First-principles data

The band of the O-H stretch of hydrogen-bonded OH bonded to Si (2 modes per cell) at the reacting site before the step Hf-O-H* + ZrCl4 → Hf-O-ZrCl3* + HCl (earlier: HfCl4 binds at O-H and loses Cl as HCl, then H2O replaces the grafted group's Cl with OH, releasing HCl (three times)) on α-cristobalite SiO2(101) with 4.9 single silanols per nm² (1.6 nm² cell) was studied in GGA-PBEsol (remark: such values missed their lab check in r2SCAN+rVV10), where its intensity-weighted ⟨ν̃_harm⟩ equals 3069 1/cm.

Within PBEsol at r2SCAN's lattice, the B_{Si}–In_{Si} complex in diamond cubic Si (charge -1, C3v symmetry, local vibrational mode: the only one, 2-fold degenerate) is found to have a harmonic vibrational frequency (64-site supercell, single k-point) of 654 1/cm.